Within HSE, a vacancy–F defect pair (Vac_C–F_C) in 4H-SiC (P6_3mc, no. 186) (4H polytype, charge +2, spin 1/2, on the quasi-cubic site of C and the quasi-cubic site of C, about C1 symmetry, nucleus: F with 2 Si at 1.88 to 1.90 Å, part of the defect, 3.73 Å from the atom with the most spin) (remark: rough, as it's sensitive to the k-mesh; in a test radical the isotropic part was over 25% off the all-electron value) is found to have an isotropic ¹⁹F hyperfine coupling constant of -35.2 MHz and a ¹⁹F axial hyperfine parameter (A∥ − a_iso)/2 of 1.43 MHz.
A F–C defect pair (F_i–C_Si) in Si (charge 0, spin 1/2, about Cs symmetry, nucleus: F with 2 Si at 1.75 to 1.83 Å, part of the defect, 1.83 Å from the atom with the most spin) was studied in DD-PBE0 on HSE06 geometries (remark: this charge is never the stable one; probably depends on the cell's size; rough, as it's sensitive to the k-mesh), where its isotropic ¹⁹F hyperfine coupling constant equals 163 MHz and its ¹⁹F axial hyperfine parameter (A∥ − a_iso)/2 equals 6.24 MHz.
A F–P defect pair (F_i–P_Si) in α-quartz SiO2 (charge +1, spin 1/2, about C1 symmetry, nucleus: F with 1 Si at 1.64 Å, part of the defect, 3.49 Å from the atom with the most spin) was studied in r2SCAN on HSE06 geometries (remark: HSE06, which gave the structure, may spread the hole too far; in a test radical the isotropic part was over 25% off the all-electron value), where its isotropic ¹⁹F hyperfine coupling constant equals 3.28 MHz and its ¹⁹F axial hyperfine parameter (A∥ − a_iso)/2 equals 26.0 MHz.
Within HSE, a F–F defect pair (F_i–F_O) in c-In2O3 (charge +1, spin 1/2, about C1 symmetry, nucleus: F with 3 In at 2.12 to 2.28 Å and 1 F at 2.41 Å, part of the defect, 4.31 Å from the atom with the most spin) (remark: in a test radical the isotropic part was over 25% off the all-electron value) is found to have an isotropic ¹⁹F hyperfine coupling constant of -1.92 MHz and a ¹⁹F axial hyperfine parameter (A∥ − a_iso)/2 of 1.25 MHz.
Within HSE, a Li–F defect pair (Li_Zn–F_O) in InGaZnO4 (P2/m, no. 10) (Ga and Zn ordered in rows, charge +1, spin 1/2, on the O site with 3 In and 1 Zn at a mean 2.12 Å, about Cs symmetry, nucleus: F with 1 Li at 2.08 Å and 3 In at 2.28 to 2.32 Å, part of the defect, 2.83 Å from the atom with the most spin) (remark: in a test radical the isotropic part was over 25% off the all-electron value) is found to have an isotropic ¹⁹F hyperfine coupling constant of -2.51 MHz and a ¹⁹F axial hyperfine parameter (A∥ − a_iso)/2 of 10.6 MHz.
A F–F defect pair (F_i–F_O) in baddeleyite-type HfO2 (charge -1, spin 1/2, on the O site with 3 Hf at a mean 2.08 Å, about C1 symmetry, nucleus: F with 3 Hf at 2.18 to 2.30 Å, 1 F at 2.23 Å and 1 O at 2.39 Å, part of the defect, 2.3 Å from the atom with the most spin) was studied in r2SCAN on HSE06 geometries (remark: in a test radical the isotropic part was over 25% off the all-electron value), where its isotropic ¹⁹F hyperfine coupling constant equals 8.82 MHz and its ¹⁹F axial hyperfine parameter (A∥ − a_iso)/2 equals 5.29 MHz.
A H–F defect pair (H_i–F_i) in GaN (charge +1, spin 1/2, about C1 symmetry, nucleus: F with 2 Ga at 1.88 to 1.91 Å and 1 N at 2.07 Å, part of the defect, 2.07 Å from the atom with the most spin) was studied in HSE (remark: a lower, rearranged state exists; in a test radical the isotropic part was over 25% off the all-electron value), where its isotropic ¹⁹F hyperfine coupling constant equals 526 MHz and its ¹⁹F axial hyperfine parameter (A∥ − a_iso)/2 equals 178 MHz.